First-principles data

Crystal, Space group, experiment, Method, Result
CaSO4, Cmcm, "density 3 g/cm³ (anhydrite, from specific gravity), cohesive energy 2887.8 kJ/mol (298.15 K, enthalpy of atomisation at 298 K)", r²SCAN, density 2.73 g/cm^3; formation energy ΔEcp relative to the most competing phases 40 meV/atom; crystal binding energy relative to isolated atoms 5.09 eV atom⁻¹
K2BiCl5, No. 62, -, DD-RSH-CAM with spin-orbit coupling, calculated electronic band gap 4.94 eV
Zr36Ge17SbN18, P-6m2, -, r²SCAN, density 7.08 g/cm^3; formation energy ΔEcp relative to the most competing phases 142 meV/atom; crystal binding energy relative to isolated atoms 6.26 eV atom⁻¹; Fermi-level density of states 0.38 per eV per atom
Mg2TeS, No. 122, -, "the study of doping limits (r2SCAN+rVV10, against HSE06's band edges)", n-type doping limit below the CBM -0.33 eV; VBM-referenced Fermi energy at the hole-doping limit 0.33 eV
CuAu-ordered GaAlAs2, No. 115, -, r2SCANh, cell volume per atom 22.7 Å³/atom
Ti5Al2, C2/m, -, r²SCAN, density 4.16 g/cm^3; formation energy ΔEcp relative to the most competing phases 39 meV/atom; crystal binding energy relative to isolated atoms 4.65 eV atom⁻¹; Fermi-level density of states 0.69 per eV per atom
IrPTe, No. 61, -, r²SCAN, density 10.25 g/cm^3; formation energy ΔEcp relative to the most competing phases 36 meV/atom; crystal binding energy relative to isolated atoms 4.81 eV atom⁻¹
O3-NaRhO2, R-3m, -, r²SCAN, ΔHf -1.37 eV atom⁻¹